HSE06 gives Cd2PbSe3 in No. 15 a calculated VBM–CBM gap of 0.47 eV.
HISS gives the (0001) surface of Ni3Ge2 in R-3m (6.1 Å film) a calculated VBM–CBM gap of 0.00 eV.